Calculated properties

Within r2SCAN+rVV10, the reaction O-H* + Si(nPr)Cl3 → O-Si(nPr)Cl2* + HCl (Si(nPr)Cl3 = trichloro(propyl)silane) on amorphous HfO2 surface bearing 6.7 OH groups per nm² (1.19 nm² cell) (remark: not checked against measurements; one patch of a glass that a learned potential made; other bonds change too) is found to have a reaction energy (from the separated reactants to the adsorbed products) of -1.15 eV, a reaction energy (from the separated reactants to the separated products) of -0.85 eV and a desorption energy of the gaseous product of 0.30 eV.